[HSE06 on r2SCAN geometries] low-density non-crystalline InGaZnO4 (mass density 5.53 g/cm³), O atom (bonded to 3 In at 2.08 to 2.13 Å), undefected host, quenched structure no. 8 (remark: such values missed their lab check; a learned potential made the glass): ¹⁷O C_Q = 4.09 MHz
[HSE06-D3(BJ)//r2SCAN+rVV10] 2×1-reconstructed Si(100) with both atoms of each dimer terminated by one H apiece, reaction Si-H* + Si2Cl6 → Si-Si(SiCl3)Cl2* + HCl, 1.18 nm² periodic slab model (remark: r2SCAN+rVV10 missed its lab check on barriers): Ea from the adsorbed state = 1.87 eV, transition-state energy relative to the separated reactants = 1.17 eV
[transition-state theory on ωB97M(2)//PBE0-D3(BJ)] gas-phase reaction GeCl4 + H2O → GeCl3(OH) + HCl (remark: not checked against measurements; the barrier from the reactants' complex may be much higher): log10 of the rate per molecule in s⁻¹ at a co-reactant partial pressure of 100 Pa and 200 °C = -7.8, log10 of the rate per molecule in s⁻¹ at a co-reactant partial pressure of 100 Pa and 300 °C = -5.9, log10 of the rate per molecule in s⁻¹ at a co-reactant partial pressure of 100 Pa and 400 °C = -4.5
[scalar-relativistic r2SCAN] neutral Zn atom interacting with a neutral La atom in vacuum, energetically most favorable electronic state identified: energy of the HOMO with the atoms 0.7 Å apart = -3.40 eV, energy of the HOMO with the atoms 0.8 Å apart = -3.37 eV, energy of the HOMO with the atoms 0.9 Å apart = -2.87 eV, energy of the HOMO with the atoms 1 Å apart = -3.01 eV, energy of the HOMO with the atoms 1.1 Å apart = -3.13 eV, energy of the HOMO with the atoms 1.2 Å apart = -3.20 eV
[RPBE] Mo [Im-3m], in shear on (001) along [100], other stresses relaxed (remark: the same calculation in r2SCAN missed its lab check): ideal shear strength (first maximum of the true stress) = 20.0 GPa
[B2GP-PLYP-D3(BJ)//ωB97X-D3(BJ)] gas-phase dissociative ionization e⁻ + IrCp(CO)(py) → IrCp(py) + CO⁺ + 2 e⁻, py: pyridine (remark: not checked against measurements): reaction threshold energy from thermochemistry at 0 K = 15.35 eV
[harmonic transition-state theory on r2SCAN+rVV10//rev-vdW-DF2] the reaction Ir(cod)* → Ir(cyclo[CCH2CH2CHCHCH2CH2CH])* + H* on Ir(111), cod: 1,5-cyclooctadiene (remark: the same calculation in rev-vdW-DF2 missed its lab check on barriers): decadic logarithm of the forward rate coefficient in s⁻¹ at 200 °C = 7.5, decadic logarithm of the forward rate coefficient in s⁻¹ at 300 °C = 8.2, decadic logarithm of the forward rate coefficient in s⁻¹ at 400 °C = 8.8, log10 of the reverse reaction rate per site in s⁻¹ at unit coverages and 300 °C = 5.2
[ωB97M-V//ωB97X-D3(BJ)] Se(SH)⁻ formation through loss of neutral SH in DEA to gaseous Se(SH)2 (remark: not checked against measurements): reaction threshold energy from thermochemistry at 0 K = 0.21 eV
[PBEsol on r2SCAN+rVV10 geometries] SrTiO3 perovskite, (111) layer biaxially strained by -0.5%, P-1 space group, pseudocubic axes a, b, c sorted from shortest to longest (remark: not checked against measurements; its symmetry isn't settled): average BEC of Sr along a = 2.53 e, average Z*bb(Sr) = 2.54 e, mean strontium Born dynamical charge along c = 2.56 e, average BEC of Ti along a = 7.28 e, average Z*bb(Ti) = 7.29 e, mean titanium Born dynamical charge along c = 7.30 e
[optB88-vdW//rev-vdW-DF2] reaction Ru(EtCp)2(g) + Al(CH3)3(g) → RuAl(s) + 17/7 cyclo[C(CHCH3)CHCHCHCH](g) + 53/14 H2(g) (remark: this method missed its lab check, putting depositions too far uphill): electronic energy of reaction = 2.72 eV, reaction free energy ΔG(T = 200 °C, pi = 1 bar for each gas) = -0.50 eV, reaction free energy ΔG(T = 300 °C, pi = 1 bar for each gas) = -1.02 eV, reaction free energy ΔG(T = 400 °C, pi = 1 bar for each gas) = -1.55 eV
[HSE06 (partly with r2SCAN force constants) + T-matrix and Boltzmann transport] β-N4Si3, silicon monovacancy (V_Si), direction-averaged, q = -4, n_def = 1e20 cm⁻³, carrier-phonon scattering not included (remark: the same calculation in r2SCAN missed its lab check on dopants that give free carriers; the defect's scattering is probably a little low; this method makes the pure crystal's conductivity far too high; a defect's relative effect may be much too large; a lower structure may have been missed; this charge state may not be the stable one): decrease in the lattice contribution to the thermal conductivity at room temperature = 60 %
[PBE0-D3(BJ)//ωB97X-D3(BJ)] gas-phase ion-pair formation e⁻ + Mg(NHMe)2 → Mg(NHMe)⁻ + NHMe⁺ (rearranged) + e⁻ (remark: not checked against measurements): reaction threshold energy from thermochemistry at 0 K = 8.00 eV
[PBE0-D3(BJ)/SMD//B3LYP-D4] aqueous cleavage of the Si-O bond of SiF3-OSiH3 (a cluster model of SiO2) by water (helped by NH4⁺), 3 added explicit waters, c(etchant) = 1 mol/L, along the associative path (remark: this method missed its lab check): ΔG(separated reactants → reactant complex) at 25 °C = 32.2 kJ mol⁻¹, Gibbs free energy of the first transition state (Si-O bond formation) relative to the separated reactants at 25 °C = 40.3 kJ mol⁻¹, ΔG(INT1, adduct) at 25 °C relative to separated reactants = 15.7 kJ mol⁻¹, Gibbs energy ΔG of transition state 2 (transfer of hydrogen) relative to the infinitely separated reactants at 25 °C = 18.2 kJ mol⁻¹, G(INT2, adduct) − G(separated reactants) at 25 °C = 17.5 kJ mol⁻¹, G(TS3, H transfer) − G(isolated reactants) at 25 °C = 40.8 kJ mol⁻¹
[HISS] In_Hf point defect close to the interface of amorphous HfO2 on amorphous InGaZn4O7, 5.8 Å into the amorphous HfO2 from interface 1, at a site bonded to 7 O, Fermi level at the VBM of amorphous InGaZn4O7, against tetragonal In and hcp Hf (remark: one site in one model; a hybrid's energy for a metal is a doubtful reference; not checked against measurements): E_f (q = -1) = 9.50 eV
[r2SCAN+rVV10] OH adsorbed on a bare TiSi2 (C54) (001) slab, intact molecule, surface coverage 0.64 nm^-2 (remark: not checked against measurements; the thin slab distorts; the surface is metastable, as it has a lower form): binding energy to the surface (negative if bound) = -4.37 eV
[HSE06 on r2SCAN geometries] non-crystalline In-Zn oxide of metal composition In:Zn = 1:3, Zn atom (bonded to 4 O; 3.00 Å from the defect) at an O vacancy holding one H (charge -1; as H on metal; the missing O was bonded to 3 In and 1 Zn; nearest metals In at 1.7 Å, Zn at 2.0 Å, Zn at 2.2 Å, Zn at 2.7 Å and Zn at 3.0 Å) (remark: such values missed their lab check; a learned potential made the glass; it may ionize in a larger cell; metals trap two of the electrons, and in HSE06 such forms are almost never as stable as charge +1): ⁶⁷Zn quadrupole coupling constant (C_Q) = -21.7 MHz